Computed values

Formula & Space group & System & Theory & Remark & Result \\
\hline
LuMg₄La₃ & #123 & - & r2SCAN & - & N(E) within ~0.2 eV of EF 1.048 states/eV per atom \\
Pd₃ScIn₂ & #123 & - & PBEsol & - & lowest q = 0 optical phonon frequency ν_opt (minus sign if imaginary) 70.19 cm^-1 \\
PdRhAs & #129 & -0.8% uniaxial strain parallel to [100] & PBEsol & - & calculated band-gap energy 0.00 eV \\
WCs₂O₃ & #190 & - & PBEsol & - & mean atomic volume 27.9 A^3/atom \\
CdGa4P4S & R3m & -0.75% biaxial strain in the (10-10) plane & HSE06 & - & mean atomic volume 21.0 A^3/atom \\
cadmium germanium phosphide chalcopyrite & - & (001) plane strained biaxially by +4.5% & r2SCAN & - & elastic strain energy 24.56 meV/atom; mean in-plane stress σ∥ (positive = tensile) 3.707 GPa \\
CdPb₄Te₅ & #71 & - & GFN1-xTB (tight binding) & - & G_VRH 31.58 GPa; Hill-averaged Young's modulus 83.21 GPa; Hill-averaged Poisson ratio 0.318; polycrystalline longitudinal elastic wave velocity vl 3.679 km s⁻¹; polycrystalline shear wave velocity 1.902 km s⁻¹; Debye temperature ΘD from the average sound velocity 203.9 K \\
GaHfMg₂ & #123 & - & r2SCAN & - & formation enthalpy -0.18 eV per atom \\
C₇H₅As & #7 & - & rVV10 & - & hole effective mass mh* harmonically averaged over directions 1.534 m₀ \\
Te₂O₂SeS & #6 & (001) plane strained biaxially by +2% & r2SCAN+D3(BJ) & - & hole effective mass mh* harmonically averaged over directions 0.700 m₀; median optical excitation energy 4.083 eV; elastic strain energy 4.007 meV/atom; mean in-plane stress σ∥ (positive = tensile) 1.644 GPa \\
Al₅In₂As₄Sb₃ & #160 & lattice parameters set to Ga₂Al₅As₄Sb₃ values & HSE06 & - & calculated direct band gap 0.496 eV \\
TaBa₂O₄ & #139 & -1.6% uniaxial strain parallel to [001] & r2SCAN & - & N(E) within ~0.2 eV of EF 0.289 states/eV per atom; elastic strain energy 2.457 meV/atom; stress along the uniaxial loading direction (positive for tension) -3.167 GPa \\
WTi2IrO8 & Cmm2 & - & BEEF-vdW & doubtful: it includes the strain energy of another functional's geometry & formation enthalpy -2.22 eV per atom \\
Ni₂CoFe₄ & #42 & - & HSE06 & - & calculated band-gap energy 0.00 eV \\
MoV₂TaO₆ & #146 & - & PBEsol & doubtful: the cells may differ in a second way, such as a distortion that only some of them made, so their differences needn't come from the stated change & net magnetization 0.31 μ_B/atom \\
Hf2Sn & I4/mcm & - & LDA & doubtful & N(E) within ~0.2 eV of EF 0.365 states/eV per atom \\